First-principles data

Within HSEsol, AlSc$_3$Te$_6$ (space group R$\bar{3}$) is found to have a theoretical band gap of 0.73 eV.
Within HSE12s, Au$_2$MoPd$_6$ (space group C2/m) is found to have a theoretical band gap of 0.00 eV.
CGeSn$_6$ (space group Amm2) was studied in LDA, where its theoretical band gap equals 0.00 eV.
Within AM05, CaGe2O5 (space group P-1) is found to have a theoretical band gap of 2.62 eV.
Within r2SCAN, F$_5$In$_2$OW (space group I4mm) (at 3 GPa) is found to have a theoretical band gap of 0.00 eV.
Within HSE12s, Ba$_3$Ge$_3$Pb$_2$SbSr$_3$ (space group C2) (+1% biaxial strain in the (010) plane) is found to have a theoretical band gap of 0.00 eV.
Sn5SSe3Te (space group I4mm) (at 1 GPa) was studied in HSE06 (remark: doubtful: the gap is so narrow that the bands may be crossed or inverted), where its theoretical band gap equals 0.13 eV.
Within DD-r2SCANH, Al$_2$C$_6$Cl$_{10}$N$_2$S$_4$ (space group P$\bar{1}$) (at 1.5 GPa) is found to have a theoretical band gap of 2.35 eV.
Within HSE06, V3Co (space group Pm-3n) (+2% biaxial strain in the (110) plane) is found to have a theoretical band gap of 0.00 eV.
OSr$_2$Te (space group P4/nmm) was studied in GW (G0W0 from PBEsol), where its theoretical band gap equals 3.18 eV.
Within r2SCAN, Pt$_4$Si$_5$ (space group I4/mmm) is found to have a theoretical band gap of 0.00 eV.
Within N12, AuCrTe$_2$ (space group Cm) (on the lattice of AgCrTe2) is found to have a theoretical band gap of 0.00 eV.
O$_4$Ru (space group C2/c) (at 6 GPa) was studied in HSE06+D3, where its theoretical band gap equals 3.48 eV.
Within HSE06, Al$_3$Co$_2$ (space group P$\bar{3}$m1) (+2% biaxial strain in the (11-20) plane) is found to have a theoretical band gap of 0.00 eV.
Ca$_8$Ni$_3$Pt (space group Pm) was studied in PBEsol, where its theoretical band gap equals 0.00 eV.
AgAl$_4$NiPtRu (space group Pmmm) was studied in HSE06, where its theoretical band gap equals 0.00 eV.
Within HSE06, MgPbSe$_2$Sn$_3$Te$_3$ (space group Amm2) (-1% biaxial strain in the (001) plane) is found to have a theoretical band gap of 0.50 eV.
CdPb$_3$Se$_4$ (space group I4/mmm) was studied in HSE06, where its theoretical band gap equals 0.47 eV.
AlF$_6$Na$_3$ (space group I4/mmm) (at 15 GPa) was studied in HSE06, where its theoretical band gap equals 7.97 eV.
Within HSE06, GeS$_{10}$Sb$_6$ (space group R$\bar{3}$m) (+3% biaxial strain in the (0001) plane, other dimensions held) is found to have a theoretical band gap of 0.74 eV.
Within HSE06, Ag$_5$Al (space group Cmmm) is found to have a theoretical band gap of 0.00 eV.
Ir$_5$P$_5$Ta$_4$ (space group I$\bar{4}$) was studied in LDA, where its theoretical band gap equals 0.86 eV.
Te$_3$Y$_8$ (space group R$\bar{3}$m) (at 4 GPa) was studied in AM05, where its theoretical band gap equals 0.00 eV.
AlGa$_3$PSb$_3$ (space group R3m) (+1% biaxial strain in the (0001) plane) was studied in HSE06, where its theoretical band gap equals 0.00 eV.
Within HSEsol, Ni5In3 (space group Cmmm) (+1.6% biaxial strain in the (010) plane, other dimensions held) is found to have a theoretical band gap of 0.00 eV.
Ge$_6$PbSi$_5$ (space group P3m1) (at 1.5 GPa) was studied in LDA, where its theoretical band gap equals 0.00 eV.
Au$_9$MnNb$_2$ (space group P4/mmm) was studied in HSE06, where its theoretical band gap equals 0.00 eV.
Within GW (G0W0 from PBE), H$_2$KO$_3$PSe (space group Cm) is found to have a theoretical band gap of 6.54 eV.
Within r2SCAN+D3(BJ)+SOC, stannite-type Cu$_2$GeHgS$_4$ (+1% uniaxial strain along [100]) is found to have a theoretical band gap of 0.33 eV. In experiments on unstrained Cu2GeHgS4 (high-temperature orthorhombic, Pmn21), the band gap is 1.6 eV.
Within DD-r2SCANH, BrIK$_2$O$_8$ (space group I$\bar{4}$m2) is found to have a theoretical band gap of 6.99 eV.
Within r2SCAN, RhBiSe (space group P213) (at 6 GPa) is found to have a theoretical band gap of 0.49 eV.
RbLi2LaCl6 (space group R-3) was studied in r2SCAN, where its theoretical band gap equals 5.37 eV.